formula	space group	case	functional	remark	result	expt.
NiAl₂	P-3m1	-	EAM (force field)	-	wavenumber of the lowest-lying optical phonon at the Brillouin zone centre (negative if imaginary) 156.9 cm^-1	-
KTlCl₂	P-3m1	on the lattice of KTlBr2	PW91	-	electron effective mass m* 0.48 mₑ	-
MgPbS2	Pmmn	+2% uniaxial strain along [100]	MACE-MPA-0 (machine-learned potential)	-	atomic volume 22.8 Å³ per atom	-
rock salt columbium carbide	-	-	r²SCAN	without LO-TO splitting	top zone-centre optical mode 500 cm^-1	zone-centre TO phonon 17 THz, or 567 cm⁻¹ (zone-centre optical mode, TO and LO not distinguished)
Ag₂CO₃ (disilver carbonate)	C2/c	-	PBE	without LO-TO splitting	top zone-centre optical mode 1440 cm^-1	-
CaF2-type nickel disilicide	-	-2% uniaxial strain along [110]	PBEsol	-	density of states N(E) averaged over approximately EF ± 0.2 eV 0.297 states/eV per atom; mean Fermi speed 6.462 10⁵ m/s; E_strain 2.428 meV/atom; uniaxial stress (tension positive) -3.232 GPa	-
Al3P2As	P3m1	+2.25% biaxial strain in the (10-10) plane	HSE06@PBE	-	calculated minimum direct band gap 2.945 eV	-
Sn₅C₃	Cm	-	optB88-vdW	-	formation energy from the elements 1.01 eV per atom	-
MoS₂ (moly disulfide)	-	two-dimensional structure, +0.5% uniaxial strain in its plane, at right angles to a shortest lattice vector	non-SCC DFTB+LJ (tight binding)	-	wavenumber of the lowest-lying optical phonon at the Brillouin zone centre (negative if imaginary) 479.8 cm^-1	-
YAgOTe	P3m1	-	PBEsol	-	formation energy from the elements -1.40 eV per atom	-
Mg3SiTe	Pmmm	-	LDA	-	calculated electronic band gap 0.00 eV	-
SiGe	P-3m1	+2.4% biaxial strain in the (11-20) plane, other dimensions held	PBE	-	wavenumber of the lowest-lying optical phonon at the Brillouin zone centre (negative if imaginary) 83.57 cm^-1	-
Y₂GeSiO₇	Cm	-	PBEsol	-	a 6.912 Å; lattice parameter b 9.042 Å; c lattice constant 4.846 Å; theoretical density 4.377 g cm⁻³; ⟨dNN⟩ 1.783 Å; lattice parameter β (conventional cell) 101.9 degrees	-
ZnSiO3	C2/m	+1% uniaxial strain along [010]	MACE-MPA-0 (machine-learned potential)	-	E_strain 0.817 meV/atom; uniaxial stress (tension positive) 2.613 GPa	-
ScAlN₂	R-3m	-	HSE06	-	calculated minimum direct band gap 2.705 eV	-
WRuO₄	Cmmm	-2% biaxial strain in the (010) plane	PET-MAD-S 1.6 (machine-learned potential)	-	atomic volume 10.5 Å³ per atom	-
γ-Nb4N3	I4/mmm	-	r²SCAN	-	density of states N(E) averaged over approximately EF ± 0.2 eV 0.372 states/eV per atom	-
RuCoNi2	Cc	-2.4% uniaxial strain along [100]	SevenNet-l3i5 (machine-learned potential)	-	E_strain 5.637 meV/atom; uniaxial stress (tension positive) -6.785 GPa	-
GaAlSb2	R3m	-	PBE+D3	-	formation energy from the elements -0.18 eV per atom	-
SnGeTe₂	Cm	+2.25% biaxial strain in the (001) plane	PET-OMat-S (machine-learned potential)	-	atomic volume 31.6 Å³ per atom	-
Sb₄Se₃Te₃	-	two-dimensional structure, +4.5% biaxial strain in its plane	CHGNet 0.3.0 (machine-learned potential)	-	E_strain 6.229 meV/atom; avg. in-plane σ2D (tension > 0) 0.557 N/m	-
Li₄AgBr₅	I4/mmm	at 1 GPa	PBE	-	calculated minimum direct band gap 3.399 eV	-
NbTaP₂	P-6m2	-3% uniaxial strain along [1-100], other dimensions held	PBE	-	density of states N(E) averaged over approximately EF ± 0.2 eV 0.162 states/eV per atom; mean Fermi speed 3.671 10⁵ m/s; E_strain 13.30 meV/atom; uniaxial stress (tension positive) -9.110 GPa	-
In₃GaSe₄	I-42m	-	r²SCAN	-	atomic volume 27.2 Å³ per atom	-